Computed values

α-In2Se3-type monolayer of In2S3 at the transition state of uniform reversal with its dipole opposite to the polar form's, the polar form is taken with its fourfold metal below and sixfold above, in an applied vertical field D/ε0, positive upward, atoms held fixed
functional: LDA
remark: not checked against measurements
E − E_polar at 2 V/nm: 23.16 meV per 5-atom cell